Relaxed structures from a DFT study of the aqueous cleavage of the Si-H bond of Si-H at a corner of a ten-atom cage cut from silicon and capped with H, as on a (111) face (a cluster model of silicon) by acid hydrolysis with H3O⁺; 3 further explicit waters

They can include metastable forms and fragments. Learned potentials proposed many of the starting structures.

The reactants' complex (25 H, 4 O and 10 Si atoms, charge +1, singlet), relaxed in B3LYP-D4 in a continuum of water:
39
pbc="F F F"
Si -3.437 -2.336 0.14
Si -3.034 -0.058 -0.257
Si -2.684 1.047 1.786
Si -0.867 0.084 2.919
Si -1.281 -2.197 3.289
Si -1.592 -3.289 1.235
Si 0.328 -3.019 -0.09
Si 0.737 -0.738 -0.469
H 1.96 -0.595 -1.312
Si -1.115 0.171 -1.588
Si 1.063 0.315 1.603
O 1.779 1.14 -3.834
O 2.693 2.625 -1.936
O 4.166 1.245 -0.333
O 0.749 3.761 -0.682
H -4.658 -2.497 0.977
H -3.675 -3.036 -1.154
H -4.205 0.546 -0.958
H -3.91 0.957 2.626
H -2.408 2.489 1.534
H -0.667 0.778 4.225
H -0.13 -2.802 4.017
H -2.494 -2.362 4.137
H -1.841 -4.742 1.469
H 1.501 -3.632 0.595
H 0.143 -3.72 -1.391
H -1.307 -0.538 -2.884
H -0.891 1.611 -1.89
H 2.227 -0.303 2.295
H 1.363 1.761 1.416
H 2.332 2.022 -2.679
H 2.213 1.329 -4.682
H 1.946 0.198 -3.669
H 1.91 3.039 -1.424
H 3.264 2.064 -1.3
H 4.079 0.291 -0.497
H 5.109 1.438 -0.456
H -0.104 3.453 -1.031
H 0.74 3.499 0.254

The products' complex (25 H, 4 O and 10 Si atoms, charge +1, singlet), relaxed in B3LYP-D4 in a continuum of water:
39
pbc="F F F"
Si -1.827 2.633 2.147
Si 0.259 3.513 1.525
Si 0.174 4.215 -0.713
Si -0.358 2.396 -2.098
Si -2.44 1.516 -1.465
Si -2.358 0.806 0.771
Si -0.716 -0.856 1.009
Si 1.365 0.028 0.381
H -2.728 -2.904 -2.388
Si 1.903 1.851 1.763
Si 1.286 0.735 -1.859
O 0.458 -4.684 1.859
O 2.494 -1.23 0.576
O 1.879 -3.68 -0.033
O 0.407 -3.444 -2.119
H -2.875 3.682 2.012
H -1.789 2.199 3.571
H 0.601 4.669 2.404
H -0.858 5.278 -0.864
H 1.489 4.788 -1.114
H -0.408 2.841 -3.521
H -3.492 2.559 -1.617
H -2.794 0.37 -2.348
H -3.679 0.239 1.169
H -0.65 -1.323 2.423
H -1.045 -2.026 0.152
H 3.237 2.391 1.379
H 1.976 1.399 3.18
H 0.975 -0.427 -2.739
H 2.617 1.271 -2.261
H -2.577 -2.246 -2.034
H 1.318 -4.064 0.735
H 0.984 -5.229 2.468
H 3.433 -1.03 0.426
H 0.042 -4.01 2.422
H 2.163 -2.743 0.225
H 1.278 -3.592 -0.863
H 0.747 -2.725 -2.678
H -0.493 -3.164 -1.882
